Calculated properties

crystal & system & functional & remark & segregation energy at the most stable site, relative to a substitutional site in bulk RhAl (negative = favorable segregation) [eV] \\
\hline
Si-for-Al substitution at the Σ5 (310)[001] symmetric tilt grain boundary in RhAl of CsCl type & one impurity atom per 0.84 nm² & r²SCAN & not checked against measurements & -0.56 \\